Ti impurity in the Σ7 (0001) twist GB of hcp Ru, most stable site, solute coverage of 1 atom per 1.33 nm²
functional: r²SCAN
shortest Ti-Ru distance from the solute: 2.56 Å
Bader charge of the Ti solute: 1.45 e
Voronoi volume of the Ti solute: 14.3 Å³

decomposition of adsorbed AlH(N(CH₃)₂) to adsorbed Al(N(CH₃)₂) and an adsorbed hydrogen atom on the Al/Ni-terminated (110) surface of NiAl
functional: harmonic transition-state theory on r²SCAN+rVV10//rev-vdW-DF2
remark: the same calculation in rev-vdW-DF2 missed its lab check on barriers
log10 of the forward rate constant in s⁻¹ (200 °C): 12.3
log10 of the forward rate constant in s⁻¹ (300 °C): 12.7
log10 of the forward rate constant in s⁻¹ (400 °C): 12.9
log10 of the backward rate constant in s⁻¹ (300 °C, per site at unit coverages): 10.9

amorphous indium gallium zinc oxide with an atomic ratio of In:Ga:Zn = 4:1:1, O atom (bonded to 2 In and 1 Zn; to 3 In and 1 Zn without the defect; 2.56 Å from the defect) at interstitial H (charge -1; as H on metal; nearest metals In at 1.8 Å, In at 2.5 Å, In at 2.9 Å, Zn at 3.3 Å and Zn at 3.5 Å)
functional: HSE06 on r²SCAN geometries
remark: such values missed their lab check; a learned potential made the glass; usually not the lowest form at this charge; includes a lasting rearrangement of the glass
quadrupole coupling C_Q of ¹⁷O: -3.95 MHz

GaN (hexagonal, P63mc) with 6.25% Cd occupancy on the Ga site (2.7×10²¹ cm⁻³), periodic dopants in the neutral charge state, lattice vectors of the r2SCAN-relaxed undoped host, spin-orbit effects omitted
functional: HSE06 on r²SCAN geometries
remark: not checked against measurements; its carriers are neither clearly free nor bound; the valence band edge is ill-defined
calculated mean energy of the minority-spin impurity band in the gap (above the valence band edge): 0.79 eV
calculated bottom of the minority-spin impurity band in the gap (above the valence band edge): 0.36 eV
calculated top of the minority-spin impurity band in the gap (above the valence band edge): 1.11 eV
filling of the minority-spin impurity band in the gap: 11 %
share on Cd of the minority-spin impurity band in the gap: 17 %
share on Cd's neighbors of the minority-spin impurity band in the gap: 66 %

O + Co system (two neutral atoms in free space), lowest state identified, atoms colliding head-on, vs. initial relative kinetic energy
functional: scalar-relativistic Hartree-Fock
remark: not checked against measurements
distance of closest approach (at 3 eV): 1.375 Å
distance of closest approach (at 10 eV): 1.185 Å
distance of closest approach (at 30 eV): 0.970 Å
distance of closest approach (at 100 eV): 0.731 Å
distance of closest approach (at 300 eV): 0.550 Å
distance of closest approach (at 1000 eV): 0.3798 Å

the gas-phase reaction WOCl4(OMe2) → WOCl4 + Me2O
functional: CCSD(T)//PBE0-D3(BJ)
bond dissociation enthalpy at 298 K: 73.0 kJ/mol

amorphous In-Ga oxide (In:Ga = 3:1), In atom (neighbours O at 2.12, 2.13, 2.13, 2.19, 2.25 and 2.28 Å; nearest metal In at 3.19 Å), defect-free, quenched sample 3
functional: LAK ΔSCF on r²SCAN geometries
remark: not checked against measurements; a learned potential made the glass
core-level In 3d binding-energy shift (relative to its element's mean in the defect-free film): -0.33 eV

H2 adsorbed on a free monolayer of MoS2, with one top S in 16 missing, coverage 0.72 per nm², reacted: split into 2 × H (on Mo), 1 H-H bond opened
functional: rev-vdW-DF2//r²SCAN+rVV10
remark: not checked against measurements; other products may be lower
reactive adsorption energy from the gas (negative if exothermic): -0.19 eV

OH-terminated amorphous SiO₂ (4.1 OH nm⁻²), reaction Mo(CO)6 → Mo(CO)5* + CO at a full inhibitor layer of benzotriazole (bound by benzotriazole + OH* → C6H4N3* + H2O; 2.1 per nm²), less one molecule per cell,, A = 1.45 nm² per cell
functional: r²SCAN+rVV10
remark: not checked against measurements; one patch of a glass that a learned potential made; the reference layer relaxed to a lower form; the slab has a lower form
transition-state energy (relative to the separated reactants): 0.72 eV
activation barrier (from the adsorbed state): 1.30 eV
shift of the transition-state energy by the inhibitor (inhibited less uninhibited surface, each at its best site): 0.35 eV
reaction energy (from the separated reactants to the adsorbed products): 0.12 eV
reaction energy (from the separated reactants to the separated products): 0.39 eV

the reaction Al(CH3CH(CH2)CH3)3Br* → Al(CH3CH(CH2)CH3)2Br* + CH3CH(CH2)CH3* on Al-terminated γ-TiAl(110)
functional: rev-vdW-DF2
remark: this method missed its lab check; no saddle was found on the path
energy of the proposed path's top above the adsorbed reactant: 0.45 eV

gaseous B(AsH3)⁻, triplet, in loosely held pieces, anion of: (arsine)boron
functional: B2GP-PLYP-D3(BJ)//ωB97X-D3(BJ)
remark: the singlet is spin-contaminated, so the true gap is probably about twice this
electronic energy of the singlet relative to the triplet: 0.32 eV

aqueous-phase [NbF₅(OH)]−, six-coordinate octahedral, total spin 0
functional: B3LYP-D4/C-PCM with no outer waters
O-H bond length of the most positive H: 0.966 Å
zero-point energy: 57.4 kJ/mol
coordination number of Nb: 6

gaseous Ru(OMe)⁻, quintet, anion of: methoxoruthenium
functional: ωB97X-D3(BJ)
remark: a ground state's spin is unsure
Hirshfeld charge on the Ru atom: -0.49 e
Hirshfeld charge on the methoxo ligand: -0.51 e
Hirshfeld spin population on the Ru atom: 3.79
Hirshfeld spin population on the methoxo ligand: 0.21

ordered In₀.₁₂₅Al₀.₈₇₅N (space group Cm, No. 8), interstitial Zn (Znᵢ), chemically ordered alloy, elemental reservoirs (Δμi = 0 for all species)
functional: r²SCAN with HSE06 band edges
remark: a lower state may be missing; not checked against measurements
formation energy with Fermi level in mid gap: 4.08 eV
most stable charge with Fermi level in mid gap: 2 e

ordered InAs₀.₂₅P₀.₇₅ (space group P-43m, No. 215), B on the P site (B_{P}), alloy with an ordered atomic arrangement
functional: HSE
transition level above valence band (-1/-2): 0.52 eV
transition level below conduction band (-1/-2): 0.62 eV

gaseous Ta(SiH3)Cl4⁻, doublet, anion of: tetrachloro(silyl)tantalum
functional: ωB97X-D3(BJ)
lowest Hirshfeld spin population on one Cl atom: 0.01
highest Hirshfeld spin population on one Cl atom: 0.08

the gas-phase reaction Ni(Me-amd)2 + H2O → Ni(OH)(Me-amd) + HMe-amd, Me-amd: N,N'-dimethylacetamidinato
functional: PBE0-D3(BJ)
magnitude of the transition state's imaginary frequency: 130 cm-1
O-H distance in the transition state (breaking bond): 1.000 Å
Ni-N distance in the transition state (breaking bond): 2.380 Å
N-H distance in the transition state (forming bond): 1.714 Å
Ni-O distance in the transition state (forming bond): 2.237 Å

C at an interstitial site of the asymmetric (1 -5 5)/(-7 -1 1) grain boundary (Σ17, 61.9°) in fluorite CoSi₂, stability rank 1 (of 107 sites, from the most stable down) by ML interatomic potential, 0.99 solute atoms per nm² of area
functional: RPBE
remark: not checked against measurements; may depend on the cell's size
segregation energy from its most stable site in bulk CoSi2 (negative if bound): -0.93 eV

gaseous chlorine monofluoride (ClF), F atom (bonded to Cl), isolated gas-phase molecule
functional: r²SCAN+rVV10
bond length F-Cl: 1.63 Å

bare Rh(111), N atom (in C2H6N; bonded to 2 C, and to 2 Rh of the surface) of reacted Ta(NMe2)5 (split into C8H24N4Ta (on Rh) and C2H6N (on Rh)), coverage 1.01 per nm²
functional: PBEsol ΔSCF on r²SCAN+rVV10 geometries
remark: not checked against measurements; other products may be lower
core-level N 1s binding-energy shift (relative to N bonded to 2 C and Ta in gaseous Ta(NMe2)5, the mean over its unlike such atoms, after adding the adsorbate-free surface's work function): 0.95 eV

the aqueous cleavage of the Si-H bond of Si(SiH3)F2-H (a cluster model of silicon) by OH⁻, 3 further explicit waters, etchant at 1 mol/L, an alternative to the lowest path found, associative path
functional: PBE0-D3(BJ)/SMD//B3LYP-D4
remark: this method missed its lab check; rough, as a constrained structure stands in for a saddle
Gibbs energy barrier at 25 °C (largest rise from the reactants or any minimum reached first): 62.6 kJ/mol

amorphous Si3N4 with 4.3 NH2 and 4.3 NH per nm², etch step (*N)3Si(NH2) + HF(g) + NH3(g) → (*N)2SiF(NH2) + *NH + NH3(g) (HF breaking the Si-N back bond, with NH3 as the proton's relay), at the Si that starts bonded to N at 1.72, N at 1.75, N at 1.77 and N at 1.77 Å, whose 1.77 Å bond breaks, 1.16 nm² cell
functional: transition-state theory on RPBE//r²SCAN+rVV10
remark: r2SCAN+rVV10 missed its lab check on barriers; its edge-sharing tetrahedra may be unusually reactive; one patch of a glass that a learned potential made; one site of one small amorphous model; the surface is metastable, as it has a lower form
log10 of the rate constant of crossing the barrier in s⁻¹ (from the adsorbed state, 25 °C): -23.8
log10 of the rate constant of crossing the barrier in s⁻¹ (from the adsorbed state, 250 °C): -8.9
log10 of the rate constant of crossing the barrier in s⁻¹ (from the adsorbed state, 600 °C): -0.9

CH₃C(CH)NCHCH on a NiSi(010) surface terminated by both Ni and Si atoms (indexed with b < a < c)
functional: rev-vdW-DF2
net Bader charge on the adsorbate: -2.07 e
work function change on adsorption (one adsorbate per 1.16 nm²): -0.72 eV
highest harmonic wavenumber of the adsorbate: 3062 cm-1

Cl substituting for Cu at the coincidence interface of Al-terminated θ-CuAl2(001) with TiN(001), most favorable segregation site, 1 solute per 0.72 nm², supercell with 1:4 surface cells, rotation angle 0°, in-plane strains in TiN of 0.3% and 0.3%
functional: r²SCAN
remark: an idealized interface, with no sites tried inside the TiN
shortest Cl-Al distance from the solute: 2.33 Å
shortest Cl-Ti distance from the solute: 2.50 Å
shortest Cl-N distance from the solute: 2.83 Å
Voronoi volume of the Cl solute: 17.8 Å³

fluorinated β-Ga₂O₃(010), θ(F) = 11.6 nm⁻², ligand transfer F* + AlCl(CH3)2 → Cl* + AlF(CH3)2, which hands Cl to a top Ga atom (originally bonded to 3 F and 2 O), surface area of 1.37 nm² per cell
functional: r²SCAN+rVV10
remark: the ligand ends on another atom; the surface is metastable, as it has a lower form
Cl-Ga distance in the product between the atoms that were meant to bond: 3.58 Å

elementary step RhH(PF₃)* → Rh(PF₃)* + H* at the Al/Rh-terminated (110) surface of RhAl
functional: r²SCAN+rVV10//rev-vdW-DF2
remark: this method puts whole depositions too far uphill
reaction energy (each species adsorbed separately): 0.25 eV

Al_In + H near the interface of amorphous Al₂O₃ on amorphous In₃GaZn₂O₈, d_int = 6.6 Å (in a-In₃GaZn₂O₈, from interface #1)
functional: HISS
remark: one site in one model; includes a wider rearrangement of the stack; not checked against measurements
binding energy (positive if bound) relative to a free H atom (Fermi level at the VBM of amorphous In3GaZn2O8): 8.54 eV

junction with 6.8 H atoms per nm² sandwiched between (001)-oriented C54 TiSi₂ electrodes, bottom first and top last, parallel alignment of close-packed rows, a-axis shortest, c-axis longest
functional: LAK + Landauer transport
remark: the same calculation in r2SCAN missed its lab check on sharp joins of pure metals; an idealized interface
specific resistance: 1.17 fΩ m²
mean electron reflection probability: 38.6 %
Landauer conductance per area: 0.3302 ×10¹⁵ S/m²

Si dangling bond (backed by three Si) with added F near the interface of nitrided SiO2 on Si(001), distance from interface 1 into the Si: 1.4 Å
functional: r²SCAN
remark: one site in one model; shallow levels aren't counted; a lower structure may be missing
stable charge across the gap of Si: 0.00 e

Ge(110) covered with hydrogen except at the reacting site, band of the bend of GeH bonded to three Ge (2 modes per cell) at the reacting site before the step SiH2Cl2(g) → SiHCl2* + H* (at two bonded surface atoms (bare Ge and bare Ge)), in-plane cell area of 1.4 nm²
functional: GGA-PBEsol
remark: not checked against measurements
infrared intensity (per cell, field normal to the surface): 1.2 km/mol

single Ru adatom on a pseudomorphic Ru overlayer one atomic layer thick on Ir(111)
functional: transition-state theory on r²SCAN+rVV10
remark: not checked against measurements; the added element's arrangement is assumed
rate per path of hopping in the easiest direction (25 °C): 20000 s⁻¹
rate per path of hopping in the easiest direction (100 °C): 900000 s⁻¹
rate per path of hopping in the easiest direction (250 °C): 6.8e+07 s⁻¹
rate per path of hopping in the easiest direction (400 °C): 7.5e+08 s⁻¹

amorphous In-Ga-Zn oxide (In:Ga:Zn = 4:2:3), O atom (bonded to 3 In at 2.03 to 2.10 Å), defect-free, quenched sample 4
functional: r²SCAN
remark: such values missed their lab check; a learned potential made the glass
quadrupole coupling C_Q of ¹⁷O: 5.25 MHz
field-gradient asymmetry η: 0.28